{"compound": "RuGe", "space_group": "Pm-3m, #221", "method": "r²SCAN", "G [GPa]": 80.1, "Young's modulus [GPa]": 216, "Poisson ratio (ν)": 0.35, "density [g/cm^3]": 10.6, "hydrostatic bulk modulus [GPa]": 234, "universal anisotropy": 1.6}
{"compound": "Zn2SnSiAs4", "space_group": "I-42m, #121", "method": "r²SCAN", "incompressibility [GPa]": 70}
{"compound": "LaNi4Si4", "space_group": "I4/m, #87", "method": "r²SCAN", "CIELAB lightness L*": 77, "CIELAB a* (+ red, − green)": 3, "b*": 2, "chroma C*": 3}
{"compound": "Ba5In3Ga2Sn", "space_group": "P-6m2", "method": "r²SCAN", "volume per atom [Å³/atom]": 34.3}
{"compound": "CaRh2As2", "space_group": "I4/mmm", "method": "r²SCAN", "unscreened plasma energy of the conduction electrons [eV]": 3.09, "minimum unscreened ħω_p over polarizations [eV]": 2.68, "lowest plasmon energy [eV]": 15.58, "solar-weighted absorptance of an optically thick sample [%]": 46, "luminous transmittance T_lum for a 10 nm thin film [%]": 31, "bandwidth of hyperbolic dispersion [eV]": 0.00}
{"compound": "Tl3TeCl", "space_group": "C2/m", "method": "r2SCAN+rVV10", "energy separation between the two highest valence bands [eV]": 0.24}
{"compound": "Zr3Si", "space_group": "I4/mmm, #139", "method": "r²SCAN", "ε″ (interband, 0.5 eV)": 66, "ε″ (interband, 0.75 eV)": 62, "ε″ (interband, 1 eV)": 40, "ε″ (interband, 1.25 eV)": 34, "ε″ (interband, 1.5 eV)": 28, "ε″ (interband, 2 eV)": 21}
{"compound": "Zr2Rh2Sn", "space_group": "P4/mbm, #127", "method": "r²SCAN", "electric field gradient (EFG) Vzz at tin nuclei [×10²¹ V/m²]": 10.8, "quadrupole asymmetry parameter for tin": 0.00}
{"compound": "K4MnF6", "space_group": "R-3c, #167", "method": "r2SCAN+U", "ΔEf [eV atom⁻¹]": -2.98}
{"compound": "NaPmSe2", "space_group": "R-3m, #166", "method": "r2SCAN+rVV10", "remark": "4f levels left out", "theoretical E_gap [eV]": 2.08}
{"compound": "Na3ErSb2Te6", "space_group": "C2/m, #12", "method": "r2SCAN+rVV10", "energy separation between the two highest valence bands [eV]": 0.44}
{"compound": "PoO(SeO3)", "space_group": "Ima2, #46", "method": "r2SCAN shifted to the HSE06 gap", "direct absorption onset at α = 1 μm⁻¹ [eV]": 4.39, "theoretical onset energy in excess of the band gap Eg [eV]": 0.14, "direct absorption onset at α = 10 μm⁻¹ [eV]": 4.47, "α at 589 nm (direct transitions only) [per μm]": 0.00, "ideal solar cell efficiency η (thickness L = 0.5 μm, direct absorption) [%]": 0.0}
{"compound": "BiGa(SeO3)3", "space_group": "P2_12_12_1, #19", "method": "r2SCAN + SOC", "spin splitting ΔEVB [meV]": 4, "coefficient α of the SOC-induced valence-band spin splitting [eV Å]": 0.05, "conduction-band spin splitting [meV]": 34}
{"compound": "Li4Sc3NpTe8", "space_group": "R-3m, #166", "system": "Mössbauer signal from 237Np nuclei", "method": "r2SCAN+rVV10", "Np isomer shift relative to NpAl2 [mm/s]": 20}
{"compound": "Pb3Mn3(TeO6)(PO4)2", "space_group": "P321, #150", "method": "r2SCAN+U", "electron occupation of the 2p subshell per oxygen atom": 5.1, "occupied O 2p band center relative to the valence band maximum [eV]": -3.74}
{"compound": "Sr2CaCu2O4Cl2", "space_group": "I4/mmm, #139", "method": "r²SCAN", "site-averaged Cu spin moment (incl. induced contributions) [Bohr magnetons]": 0.59}